DFT results

Formula  Functional  Remark  Result
SrMg2Sb2(0001) on top of Bi2Se3(0001)  r2SCAN+rVV10  -  work of interfacial separation 0.419 J m-2; d_min (film–substrate) 2.84 Å; interface dipole potential -0.503 eV
Zn contact to AlGaAs2(001)  r2SCAN with HSE06 band edges  this method failed a lab check: a barrier's change between two contacts on one III–V crystal; this method failed a lab check: a barrier's change between two nitrides or other such compounds on Si or Ge  electron Schottky barrier 1.13 eV; hole Schottky barrier 0.613 eV
CaF2(110) on top of NaTmS2(10-14), lattice match 2  r2SCAN+rVV10  -  work of interfacial separation 1.03 J m-2; d_min (film–substrate) 2.22 Å; interface dipole potential -1.73 eV
interface of ZnxCd1−xSe (x = 0.1875) with ZnxCd1−xSe (x = 0.5) on Zn0.125Cd0.875Se(001)  HSE06 + spin-orbit coupling  -  conduction band lineup (Zn0.5Cd0.5Se measured from Zn0.1875Cd0.8125Se) 0.200 eV; valence band lineup (Zn0.1875Cd0.8125Se measured from Zn0.5Cd0.5Se) -0.0873 eV; computed Eg(Zn0.1875Cd0.8125Se) 1.48 eV; computed Eg(Zn0.5Cd0.5Se) 1.59 eV
Ti2AlC(0001) on top of SiC(110) (F-43m), lattice match 3  r2SCAN+rVV10  -  d_min (film–substrate) 2.11 Å; interface dipole potential -0.300 eV
CaF2(111) on top of GaAs(111)A, lattice match 3  r2SCAN+rVV10  -  work of interfacial separation 0.744 J m-2; d_min (film–substrate) 2.11 Å; interface dipole potential -1.05 eV
interface of In0.9375Ga0.0625As0.25P0.75 with In0.5625Ga0.4375As0.9375P0.0625 on InP(001)  HSE06 + spin-orbit coupling  -  conduction band lineup (In0.5625Ga0.4375As0.9375P0.0625 measured from In0.9375Ga0.0625As0.25P0.75) -0.195 eV; valence band lineup (In0.9375Ga0.0625As0.25P0.75 measured from In0.5625Ga0.4375As0.9375P0.0625) -0.259 eV; computed Eg(In0.9375Ga0.0625As0.25P0.75) 1.11 eV; computed Eg(In0.5625Ga0.4375As0.9375P0.0625) 0.659 eV
WS2(0001) on top of MgPdF6(0001), lattice match 2  r2SCAN+rVV10  -  work of interfacial separation 0.441 J m-2; d_min (film–substrate) 2.84 Å; interface dipole potential -2.93 eV
monolayer InOCl stacked on monolayer BiClTe  r2SCAN+rVV10 with HSE06 band edges  this method failed a lab check: barrier for holes  valence band lineup (BiClTe measured from InOCl) 2.73 eV
film of CaMoO4(001) on Sb2Te3(0001)  r2SCAN+rVV10 with HSE06 band edges  -  valence band lineup (CaMoO4 measured from Sb2Te3) -3.43 eV; conduction band lineup (CaMoO4 measured from Sb2Te3) 1.17 eV
film of Bi2TeO6(010) on AlP(110), lattice match 2  r2SCAN+rVV10 with HSE06 band edges  -  valence band lineup (Bi2TeO6 measured from AlP) -1.43 eV; conduction band lineup (Bi2TeO6 measured from AlP) -0.733 eV
film of hexagonal GaN(10-10) on K2PtS2(011)  r2SCAN+rVV10 with HSE06 band edges  -  valence band lineup (GaN measured from K2PtS2) -0.551 eV; conduction band lineup (GaN measured from K2PtS2) 0.244 eV